| Formula | Case | Method | Remark | E_form,min + E_mig (long-range), charge +1 [eV] |
|---|---|---|---|---|
| H_i in a-In-Sn-Zn-O (In:Sn:Zn = 1:1:1) | 150-atom sample no. 1, Fermi level at the conduction band minimum, against ½H2 | HISS | a learned potential made the glass; the activation energy is too high, to judge by measurements on In-Ga-Zn oxides | 0.42 |
| interstitial H in amorphous In-Zn oxide (In:Zn = 2:1) | 168-atom sample no. 6, Fermi level at the conduction band minimum, against ½H2 | HSE06 (relaxed in HSE06) | a learned potential made the glass; the activation energy is too high, to judge by measurements; the highest saddle's energy is only estimated; corrected for the glass's own relaxation | -0.25 |
| interstitial H in amorphous SnO2 | 156-atom sample no. 4, Fermi level at the conduction band minimum, against ½H2 | HISS | a learned potential made the glass; the activation energy is too high, to judge by measurements on In-Ga-Zn oxides | -0.55 |